According to r2SCAN+rVV10, amorphous Ga13Ge25S30Sb32 (remark: a learned potential made the glass) has a harmonic specific heat at 100 K of 0.211 J/g·K, a harmonic specific heat at 150 K of 0.259 J/g·K, a harmonic specific heat at 200 K of 0.284 J/g·K, a harmonic specific heat at 250 K of 0.299 J/g·K, a harmonic specific heat at 300 K of 0.307 J/g·K and a harmonic specific heat at 400 K of 0.316 J/g·K.

According to r2SCAN with HSE06's shift, amorphous Zn0.57Sn0.29Mg0.14O1.29 (remark: a learned potential made the glass) has a n at 633 nm of 2.020.

According to r2SCAN+D3, amorphous Ge34Se9.9Te56.1 (remark: a learned potential made the glass) has a formation energy of 0.023 eV/atom.

According to r2SCAN+rVV10, amorphous Zn0.77Ge0.13W0.1O1.33 (remark: a learned potential made the glass) has a Cahill-Pohl minimum thermal conductivity at 300 K of 0.87 W/(m K), a Cahill-Pohl minimum thermal conductivity at high temperature of 0.97 W/(m K), a v_L of 4.70 km/s and a transverse sound velocity v_t of 2.29 km/s.

At the r2SCAN+rVV10 level, amorphous Si0.7Zn0.3O1.7 (remark: a learned potential made the glass) shows a harmonic specific heat at 100 K of 0.262 J/g·K, a harmonic specific heat at 150 K of 0.387 J/g·K, a harmonic specific heat at 200 K of 0.489 J/g·K, a harmonic specific heat at 250 K of 0.574 J/g·K, a harmonic specific heat at 300 K of 0.644 J/g·K and a harmonic specific heat at 400 K of 0.749 J/g·K.

At the r2SCAN with HSE06's shift level, amorphous As36In7Se57 (remark: a learned potential made the glass; this method failed a lab check: Tauc gap, between like materials) shows a theoretical Tauc gap energy E_T of 1.503 eV.

At the r2SCAN+rVV10 level, amorphous Hf0.74La0.17Si0.09OxNy (N/(N+O) = 0.3) (remark: a learned potential made the glass) shows a harmonic specific heat at 100 K of 0.122 J/g·K, a harmonic specific heat at 150 K of 0.175 J/g·K, a harmonic specific heat at 200 K of 0.217 J/g·K, a harmonic specific heat at 250 K of 0.249 J/g·K, a harmonic specific heat at 300 K of 0.273 J/g·K and a harmonic specific heat at 400 K of 0.303 J/g·K.

At the DFT-r2SCAN level, Ir on the Hf site in amorphous Hf0.1667Si0.1667O0.6667 (Δμ_Ir = 0 (fcc), Δμ_Hf = 0 (hcp), E_F − E_VBM = 0, site average) (remark: the same calculation in HSE06 failed its lab check; a learned potential made the glass) shows a formation energy E^f[X^q] at q = +1 of 8.97 eV, a formation energy E^f[X^q] at q = 0 of 9.98 eV, a formation energy E^f[X^q] at q = -1 of 11.80 eV, a formation energy E^f[X^q] at q = -2 of 14.96 eV and a formation energy E^f[X^q] at q = -3 of 18.58 eV.